Computed values

HF/fluorinated Y₂O₃(111) (bixbyite, 1.0 HF per nm² adsorbed on a surface with 3.1 bridging F per nm²) (1.94 nm² surface cell) was studied in r2SCAN+rVV10 (remark: from a provisional projection), where its mean ICOHP of the intact back bonds to F, O before the modification (surface Y bonded to 1 F of the added atoms) equals -3.64 eV and its mean ICOHP of the intact back bonds to F, O after the modification (surface Y bonded to 1 F of the added atoms) equals -3.32 eV.
restructured fluorinated hexagonal La₂O₃(0001) bearing F, with 5.0 HF nm⁻² adsorbed (1.20 nm² surface cell) was studied in r2SCAN+rVV10 (remark: a rebuilt layer, which a real surface needn't reach; from a provisional projection), where its mean ICOHP of the intact back bonds to F, O before the modification (surface La bonded to 2 F of the added atoms) equals -3.11 eV and its mean ICOHP of the intact back bonds to F, O after the modification (surface La bonded to 2 F of the added atoms) equals -2.54 eV.